r²SCAN+rVV10 gives the silver niobium telluride AgNb₂Te₄ (space group Pm) a Fermi-level density of states of 0.43 per eV per atom.